* cubic BaSnO3 (Pm-3m), Ti substituting for Ba, 1 in 7: r2SCAN+D3(BJ) (remark: doubtful: the moment doesn't fit the electron count, so bands are partly filled on this k-mesh) calculated largest energy gap near the Fermi level 1.408 eV, calculated energy of the lowest unoccupied state relative to the highest occupied state 0.000 eV; vs experiment: undoped BaSnO3 (perovskite, Pm-3m): band gap 3.1 eV
* potassium sulfhydrate (KHS) (No. 63), Sb-for-S substitution, 1 in 8: r2SCAN total spin magnetic moment of the cell 1 μB, maximum spin magnetic moment on a single atom 0.334 μB
* BaSr3Ca2Tc2O12 (P-4): PBEsol D(E) averaged from about 0.4 eV below to about 0.4 eV above E$_{F}$ 0.519 states/eV per atom, mixing enthalpy with respect to I4/m Ba$_{2}$CaTcO$_{6}$ and I4/m Sr$_{2}$CaTcO$_{6}$ 5.295 meV per atom
* Fe$_{4}$VTi$_{3}$ (No. 123), Co-for-Fe substitution (8-fold site), 1 in 16: r2SCAN (remark: doubtful) unit-cell parameter a 2.980 Å, unit-cell parameter c 11.96 Å, doped-site bond distance d$_{avg}$, averaged over the 8 nearest neighbours 2.588 Å, relative change in volume per atom -0.277 %
* Ta2Nb2C3, (11-20) film, about 8 Å thick (on the ordered crystal's own axes), with W for the outermost Ta: HSE06 electron work function 3.9 eV
* wolframite-type indium orthoniobate, Tl-for-In substitution, 1 in 4: vdW-DF3-opt1 (remark: doubtful: it includes the strain energy of another functional's geometry) substitution energy E$_{sub}$ 2.6 eV
* Al$_{4}$NiSc$_{2}$Si$_{2}$(1 0 1) (No. 139), 7.8 Å film: r2SCAN surface formation energy 1.5 J/m^2
* Ag$_{3}$BrI$_{2}$ (No. 44): PBEsol incompressibility 35 GPa
* Y6BS5 (C2/m), (010) surface, 11.6 Å film: SevenNet-l3i5 (machine-learned potential) surface formation energy 0.7 J/m^2
* In5AlP2As4 (P3m1), Sb substituting for P (next to 3 Al and 1 In), 1 in 8: r2SCAN+D3(BJ) substitution energy E$_{sub}$ 0.4 eV
* MnLu$_{2}$Se$_{4}$ (No. 141): B3LYP calculated largest energy gap near the Fermi level 2.042 eV, calculated energy of the lowest unoccupied state relative to the highest occupied state 2.042 eV, maximum spin magnetic moment on a single atom 4.443 μB
* γ-titanium monoaluminide (No. 123), Ba-for-Ti substitution, 1 in 16: HSE06 substitution energy E$_{sub}$ 4.5 eV